[r2SCAN on r2SCAN+rVV10 geometries] α-cristobalite SiO2(101) surface with 4.9 single silanol groups per nm², N atom (in C6H20HfN3O3Sn; bonded to 2 C and Hf; one of 2 alike) of the adsorbed product of the step Sn-O-H* + Hf(NMe2)4 → Sn-O-Hf(NMe2)3* + HNMe2 (earlier: SnCl4 binds at O-H and loses Cl as HCl, then H2O replaces the grafted group's Cl with OH, releasing HCl (three times)), adsorbed at an areal density of 0.61/nm² (remark: the product may have lower forms): ground-state q_Bader(N) = -1.30 e, Bader charge on N in the core-hole state, including the charge of the hole = -1.20 e, core-hole-induced increase in the adsorbate's Bader electron count (overestimates CT) = 0.08, full span of initial-state N 1s XPS shifts within the set of like atoms (highest − lowest) = 0.21 eV
[r2SCAN meta-GGA] wurtzite AlN (P63mc), B on Al's site next to a vacancy of N, charge -1: mean Bader charge on the 2 N atoms in the lower-valued of 2 groups at 2.9 Å from the defect centre = -2.40 e, q_Bader(N) for one atom 2.9 Å from the defect center (higher of 2 distinct values at this distance) = -2.32 e, N Bader charge (one atom, 3.1 Å from the defect center) = -2.40 e, N Bader charge (one atom, 3.2 Å from the defect center) = -2.40 e, Al Bader charge (one atom, 3.5 Å from the defect center) = 2.40 e, N Bader charge averaged over 2 atoms located 3.6 Å from the center of the defect = -2.39 e
[r2SCAN on r2SCAN+rVV10 geometries] clean (0001) surface of β-Si3N4, surface N atom (bonded to 2 Si, and to Hf of the adsorbate; 0.4 Å below the adsorbate-free surface's top heavy atom; one of 3 alike) beside the adsorbed product of the step HfCl3* → HfCl2* + Cl* (earlier: HfCl4 dissociates at its bond to Cl), adsorbed at an areal density of 0.67/nm² (remark: the surface is metastable, as it has a lower form; the product may have lower forms): ground-state q_Bader(N) = -2.12 e, Bader charge on N in the core-hole state, including the charge of the hole = -1.62 e, full span of initial-state N 1s XPS shifts within the set of like atoms (highest − lowest) = 0.05 eV